Simulation summary

LaMnNP (No. 129) (+1.5% biaxial strain in the (001) plane) was studied in MACE-MPA-0 (machine-learned potential), where its strain energy Es equals 4.565 meV per atom and its mean in-plane stress σ∥ (positive = tensile) equals 3.230 GPa. Pb₃SnSeTe₂S (No. 25) (-0.8% biaxial strain in the (001) plane) was studied in PET-OMAD-S (machine-learned potential), where its strain energy Es equals 1.031 meV per atom and its mean in-plane stress σ∥ (positive = tensile) equals -0.693 GPa. Within PET-OMat-S (machine-learned potential), NbMoAs4 (P2/m) (+1.5% shear strain between [010] and [001]) is found to have a strain energy Es of 1.375 meV per atom and a σ_shear of 1.645 GPa. fcc Ir (Fm-3m) (+1.5% biaxial strain in the (110) plane) was studied in MEAM (force field), where its strain energy Es equals 14.99 meV per atom and its mean in-plane stress σ∥ (positive = tensile) equals 11.03 GPa. magnesium phosphide (Mg₃P₂) (No. 12) (-1.6% biaxial strain in the (001) plane) was studied in SevenNet-0 (machine-learned potential), where its strain energy Es equals 3.775 meV per atom and its mean in-plane stress σ∥ (positive = tensile) equals -1.906 GPa. SrSc₂S₃O (No. 36) (+1.5% biaxial strain in the (001) plane) was studied in vdW-DF2, where its strain energy Es equals 2.974 meV per atom and its mean in-plane stress σ∥ (positive = tensile) equals 1.557 GPa. Cu₃AgGa₂Al₂Te₈ (No. 5) (+1.6% biaxial strain in the (001) plane) was studied in SevenNet-l3i5 (machine-learned potential), where its strain energy Es equals 3.684 meV per atom and its mean in-plane stress σ∥ (positive = tensile) equals 1.257 GPa. ordered Ga₀.₇₅Al₀.₂₅P₀.₂₅As₀.₇₅ (No. 156) (+1% biaxial strain in the (10-10) plane) was studied in CHGNet 0.3.0 (machine-learned potential), where its strain energy Es equals 0.833 meV per atom and its mean in-plane stress σ∥ (positive = tensile) equals 0.570 GPa.